{"formula": "β-Ga2O3", "sg": "C2/m", "case": "C on O's site next to a vacancy of O, charge +1, spin 1/2, on the O site with 3 Ga at a mean 1.91 Å and the O site with 4 Ga at a mean 2.01 Å, about Cs symmetry, nucleus: C with 3 Ga at 1.91 to 1.94 Å, part of the defect and with the most spin", "xc": "r²SCAN on HSE06 geometries", "remark": "this charge is never the stable one", "integrated spin magnetization in the atom's Voronoi volume [electrons]": 0.835}
{"formula": "bare Si(100) in the p(2×2) buckled-dimer reconstruction", "case": "F atom (in FS; bonded to S) of reacted SF4 (split into FS (on Si) and 3 × F (on Si)), θ = 0.85 nm⁻²", "xc": "PBEsol ΔSCF on r²SCAN+rVV10 geometries", "remark": "its lab check passed, but had no case like this; other products may be lower; less sure, as electrons probably drifted into a level that the hole pulls down", "F 1s core-electron binding energy (CEBE) from the adsorbate-free substrate's vacuum level on a scale anchored to one measured line [eV]": 689.88}
{"formula": "unsupported (001) nanosheet comprising 6 cationic layers of orthorhombic Pca21-ZrO₂", "case": "[001] polar axis, two-sided H₂O adsorption, 2 per side per 27 Å² cell, sides defined by the as-cut polarization", "xc": "r²SCAN on r²SCAN+rVV10 geometries", "remark": "not checked against measurements; the film left that phase as it relaxed, and what it became depends on the search; sensitive to the arrangement of H", "difference in vacuum energy level, positively poled face minus negatively poled face [eV]": -0.34}
{"formula": "(100)-oriented orthorhombic Hf₀.₅Zr₀.₅O₂ on amorphous SiO₂", "case": "Hf atom (bonded to 6 O at 2.10 to 2.18 Å; 2.2 Å from the defect's centre; 4.1 Å into the orthorhombic Hf0.5Zr0.5O2 from the interface) at an O vacancy (charge +1; spin moment 1 μB; 3.0 Å into the orthorhombic Hf0.5Zr0.5O2 from the interface) in a stack", "xc": "r²SCAN ΔSCF on HSE06 geometries", "remark": "atoms' shifts narrowly missed their lab check; one small model of the interface; the alloy is an ordered stand-in; the mean of any spin-split line; the frozen core made Hf's shifts 21% too large in test molecules", "core-level Hf 4f binding-energy shift (relative to the mean line inside the orthorhombic Hf0.5Zr0.5O2 without the defect) [eV]": -0.36}
{"formula": "amorphous InGaZnO4 of low density (4.75 g/cm³)", "case": "O atom (neighbours Zn at 1.86 Å (which has 3 O), Zn at 1.93 Å (4 O), In at 2.05 Å (5 O)), defect-free, quenched sample 1", "xc": "DFT-r2SCAN", "remark": "not checked against measurements; a learned potential made the glass", "O 1s binding energy shift in the initial-state approximation, relative to the O mean in the pristine film [eV]": -0.08}
{"formula": "Si(110)/SiO₂ interface", "case": "Si dangling bond (backed by three Si, a centre of the Pb family) near the interface, d_int = 1.0 Å (in Si, from interface #1)", "xc": "DFT-r2SCAN", "remark": "one site in one model; the same calculation in HSE06 failed its lab check", "Hubbard U of the defect level, U_eff, with q = 0 as the middle charge state [eV]": 0.79}
{"formula": "SiGe (F-43m) with C on 0.926% of the Ge sites (2.2×10²⁰ cm⁻³)", "case": "ordered alloy, periodic array of neutral dopants, at the undoped r2SCAN lattice, no spin-orbit coupling", "xc": "LAK on r²SCAN geometries", "remark": "not checked against measurements", "ratio of doped to pristine conduction band velocity where EF would lie with one electron per dopant, corrected for the array's zone folding": 0.97, "Bloch character of the unfolded conduction band at the filling level for one electron per dopant atom [%]": 94, "fraction of conduction-band weight on carbon at the level one electron per dopant would fill to [%]": 0.6, "conduction-band character from the original atom on the dopant site before substitution, at the one-electron-per-dopant Fermi level [%]": 0.5}
{"formula": "an isolated pair of neutral Fe and Pb atoms", "case": "lowest electronic state found, head-on collision, by centre-of-mass energy", "xc": "scalar-relativistic PBE0", "remark": "not checked against measurements", "distance of closest approach r0 at E = 300 eV [angstrom]": 0.896, "distance of closest approach r0 at E = 1000 eV [angstrom]": 0.661, "distance of closest approach r0 at E = 3000 eV [angstrom]": 0.4818}
{"formula": "amorphous In-Ga-Zn-O (In:Ga:Zn = 1:2:1)", "case": "Zn atom (bonded to 4 O; to 5 O without the defect; 2.81 Å from the defect) at interstitial H (charge -1; as H on metal; nearest metals Ga at 1.7 Å, In at 2.1 Å, In at 2.4 Å, Zn at 2.8 Å and In at 3.0 Å)", "xc": "DFT-r2SCAN", "remark": "such values missed their lab check; a learned potential made the glass; usually not the lowest form at this charge; includes a lasting rearrangement of the glass", "⁶⁷Zn NQCC (C_Q) [MHz]": 18.0, "quadrupole asymmetry parameter η": 0.66}
{"formula": "Si₂H₆(ads) → 2 SiH₃(ads) on Mo(110) with 10.7 preadsorbed O atoms per nm²", "case": "surface cell area 1.12 nm²", "xc": "r²SCAN+rVV10//rev-vdW-DF2", "remark": "the same calculation in rev-vdW-DF2 missed its lab check on clean surfaces' barriers; the layer rearranges into a higher form than its reference, and a lower one may exist; an adsorbed state may be short-lived; the layer has a lower arrangement that the search missed", "activation barrier for the back reaction starting from separately adsorbed products [eV]": 2.32}
{"formula": "interstitial C at the asymmetric 64° grain boundary (8 -9 1 12)/(3 2 -5 -18) in hcp Ru", "case": "site ranked 55 of 106 from the most stable by a learned potential, 0.8 solute atoms per nm²", "xc": "DFT-r2SCAN", "remark": "not checked against measurements", "segregation energy vs. lowest-energy bulk site in Ru (E_seg < 0: bound) [eV]": -0.75}
{"formula": "aqueous-phase scission of the yttrium–oxygen bond in Y(OH)₂(H₂O)-OY(OH)₂(H₂O) (a molecular model for Y₂O₃) by the OH⁻ ion", "case": "hydrolysis in 1 M etchant with 3 extra explicit solvent waters", "xc": "ωB97M-V/C-PCM//B3LYP-D4", "remark": "this method missed its lab check; the metal has fewer neighbors than in many solids, so may react far more easily than its film; the metal may hold too few waters; ωB97M-V's barriers on metals are below measured ones; forms with a further bridge, which can be much lower, were left out", "ΔG‡ at 25 °C (maximum rise in G from the reactants or any prior minimum) [kJ mol⁻¹]": 49.9, "log10 of the Eyring rate constant per bond (s⁻¹) at 25 °C and 1 M etchant": 4.0}
{"formula": "thermal atomic layer deposition of CoSi₂ from Co₂(CO)₈, followed by SiHCl₃ and then H₂, on the Si-terminated CoSi₂(111) surface", "case": "doses: 10 Pa for 2 s then 100 Pa for 10 s then 100 Pa for 10 s, with 5 s purges", "xc": "a mean-field microkinetic model on rev-vdW-DF2 (worse than guessing on published processes)", "remark": "this model missed its lab check; growth from the precursor alone may be false; the model has no sink for the precursor's carbon, so any that stays limits growth; unlimited, CVD-like growth from an endless supply of gas, off the film's composition, with solid C favoured", "net Co deposition per ALD cycle at 400 °C [atoms/nm²]": 9.8, "net Si deposition per ALD cycle at 400 °C [atoms/nm²]": 3.0}
{"formula": "silylation channel of the gas-phase WOF₄ + Si₂H₆ reaction leading to WO(SiH₃)F₃ + SiH₃F", "xc": "PBE0-D3(BJ)//ωB97X-D3(BJ)", "remark": "not checked against measurements", "ΔH of reaction at 298 K [kJ mol⁻¹]": 8.5}
{"formula": "the gas-phase ion-pair formation e⁻ + Si(OEt) → Si⁻ + OEt⁺ (rearranged) + e⁻", "xc": "PBE0-D3(BJ)//ωB97X-D3(BJ)", "remark": "not checked against measurements", "0 K thermochemical threshold energy [eV]": 9.33}
{"formula": "silylation channel of the gas-phase MoO₂Br₂ + SiH₂Cl₂ reaction leading to MoO₂(SiHCl₂)Br + HBr", "xc": "transition-state theory with Eckart tunneling on PBE0-D3(BJ)//ωB97X-D3(BJ)", "remark": "not checked against measurements", "log10 rate constant (cm3 molecule-1 s-1, 100 °C, high-P limit)": -35.4, "log10 rate constant (cm3 molecule-1 s-1, 200 °C, high-P limit)": -30.9, "log10 rate constant (cm3 molecule-1 s-1, 300 °C, high-P limit)": -28.0, "log10 rate constant (cm3 molecule-1 s-1, 400 °C, high-P limit)": -25.9}
{"formula": "B-Nb2O5", "sg": "C2/c", "case": "In on Nb's site, in the growth that favours it most, with chemical potentials relative to the elements of -3.31 eV for In and -7.36 eV for Nb", "xc": "r²SCAN with HSE06 band edges", "remark": "not checked against measurements", "E_f(q = 0, EF = E_VBM) [eV]": 4.20, "E_f(q = -2, EF = E_VBM) [eV]": 6.18, "formation energy (EF = Eg/2) [eV]": 2.12}
{"formula": "an extra Rh atom in amorphous Ni55W45", "case": "relaxed from the largest voids, mean over sites", "xc": "DFT-r2SCAN", "remark": "a learned potential made the glass", "net Bader charge on Rh in the relaxed resting position [e]": -0.62, "Bader volume of Rh at its equilibrium site [Å^3]": 15.6, "magnetic moment of Rh at its equilibrium site [μ_B]": 0.0, "distance from Rh to its nearest neighbor at rest [angstrom]": 2.48}
{"formula": "the first transition state in the aqueous cleavage of the Si-Si bond of Si(SiH3)2(OH)-SiH3 (a cluster model of silicon) by HF", "case": "4 further explicit waters, etchant at 1 mol/L, associative path; at this point: Si-F forms", "xc": "ωB97M-V/SMD//B3LYP-D4", "Wiberg bond index of the Si–Si bond to the leaving group": 0.90, "intrinsic atomic orbital partial charge on the central silicon atom [e]": 0.61, "leaving-silicon IAO charge [e]": 0.28, "Si-F Wiberg bond order (forming bond)": 0.18}
{"formula": "electron-induced heterolytic cleavage MoOFCl → MoOCl⁺ + F⁻ in the gas phase", "xc": "r²SCAN-D4//ωB97X-D3(BJ)", "remark": "not checked against measurements", "0 K thermochemical threshold energy [eV]": 10.76}
{"formula": "gaseous CoCl2(NHMe2)", "xc": "PBE0-D3(BJ)", "relative energy of the broken-symmetry doublet (quartet = 0) [kJ mol⁻¹]": 72.4}
{"formula": "isolated neutral S–Kr atom pair", "case": "lowest electronic state found, unrestricted calculation", "xc": "scalar-relativistic r²SCAN", "⟨S**2⟩ at r = 0.5 Å": 6.00, "⟨S**2⟩ at r = 0.6 Å": 6.01, "⟨S**2⟩ at r = 0.7 Å": 6.01, "⟨S**2⟩ at r = 0.8 Å": 6.01, "⟨S**2⟩ at r = 0.9 Å": 0.00, "⟨S**2⟩ at r = 1 Å": 0.00}
{"formula": "Sn_Co defect 2.1 Å beneath the Al/Co-terminated (110) surface of CoAl", "xc": "BEEF-vdW on rescaled rev-vdW-DF2 geometries", "remark": "the same calculation in rev-vdW-DF2 missed its lab check on pure metals; metastable, as a structure with a displaced host atom lies over 1 eV lower", "substitution energy (Sn taken from solid α-Sn, Co returned to ferromagnetic solid Co) [eV]": 2.86, "energy of segregation from the corresponding site 4.1 Å deep to this site (negative if favorable) [eV]": -1.18}
{"formula": "α-cristobalite SiO2(101) with 4.9 single silanols per nm²", "case": "etch step (*O)3Si(CH3) + HF(g) → (*O)3SiF + CH4(g) (HF replacing CH3), 1.63 nm² cell", "xc": "HSE06-D3(BJ)//r²SCAN+rVV10", "lowest unoccupied eigenvalue of the reacted slab, referenced to the vacuum level, with no gas-phase products present [eV]": -1.44}
{"formula": "the gas-phase dissociative ionization e⁻ + AlCl(OMe) → AlCl⁺ + OCH3 + 2 e⁻", "xc": "B2GP-PLYP-D3(BJ)//ωB97X-D3(BJ)", "remark": "not checked against measurements", "0 K thermochemical threshold energy [eV]": 12.01}
{"formula": "amorphous Al₂O₃ surface with OH at an areal density of 7.2 nm⁻²", "case": "N atom (bonded to C and N, and to Al of the surface) of intact adsorbed 1,2,4-triazole, θ = 0.90 nm⁻²", "xc": "HSE06 ΔSCF on r²SCAN+rVV10 geometries", "remark": "one small patch, and a learned potential made the glass; the surface is metastable, as it has a lower form", "N 1s core-electron binding energy (CEBE) from the adsorbate-free substrate's vacuum level on a scale anchored to one measured line [eV]": 406.14}
{"formula": "3C-carborundum", "sg": "F-43m", "case": "Cr in an interstitial position (Crᵢ)", "xc": "DFT-HSE06", "remark": "a lower state may be missing; this method missed its lab check on levels", "E_ZPL (electron capture, initial charge +2) [eV]": 1.51, "E_rel (e⁻ capture at q = +2) [eV]": 0.38, "mean phonon energy ħω for electron capture at q = +2 [meV]": 93, "lower limit on the Huang–Rhys factor for electron capture by a center of charge +2": 4.1, "classical barrier for nonradiative electron capture in the +2 charge state [eV]": 0.84, "free-to-bound emission peak (radiative electron capture, initial q = +2) [eV]": 1.13}
{"formula": "unsupported (111) nanosheet comprising 4 cationic layers of orthorhombic Pca21-HfO₂", "case": "polar axis along c, clean surfaces", "xc": "r²SCAN on r²SCAN+rVV10 geometries", "remark": "not checked against measurements", "E_rel of the parent crystal (reference: bulk monoclinic P21/c) [meV per cation]": 61.7, "difference in vacuum energy level, positively poled face minus negatively poled face [eV]": -1.77}
{"formula": "amorphous Si₂N₂O surface model with NH₂, OH and NH groups at respective areal densities of 1.7, 3.4 and 3.4 nm⁻²", "case": "reaction aniline → NHPh* + H* (by N-H scission, opening one of the surface's Si-N bonds), 1.18 nm² supercell", "xc": "rev-vdW-DF2//r²SCAN+rVV10", "remark": "r2SCAN+rVV10 missed its lab check on barriers; its edge-sharing tetrahedra may be unusually reactive; one patch of a glass that a learned potential made; the slab has a lower form", "activation energy from the adsorbed state [eV]": 1.58, "energy of the transition state with respect to the separated reactants [eV]": 0.83}
{"formula": "gaseous Zn(SiF2CH3)(CH3)", "xc": "ωB97X-D3(BJ)", "dipole moment μ [D]": 2.41}
{"formula": "SiI₂CH₂CHCH₂/RhSi(011) (MnP-type, Si-terminated, axes b < a < c)", "xc": "r²SCAN+rVV10//rev-vdW-DF2", "remark": "the same calculation in rev-vdW-DF2 missed its lab check; some starts fell apart, so it may be short-lived", "formation energy ΔEf with respect to gaseous CH₄, SiH₄, HI and H₂ [eV]": -0.73}
{"formula": "CHCCCH₂CHC* → CCHCH₂CC* + CH* on Ir(111)", "xc": "harmonic transition-state theory on optB88-vdW//rev-vdW-DF2", "remark": "the same calculation in rev-vdW-DF2 missed its lab check on barriers", "log10 of the forward rate constant in s⁻¹ at 200 °C": 0.5, "log10 of the forward rate constant in s⁻¹ at 300 °C": 2.7, "log10 of the forward rate constant in s⁻¹ at 400 °C": 4.3, "lg(k_rev/s⁻¹) at 300 °C, site-normalised, unit coverages": 1.0}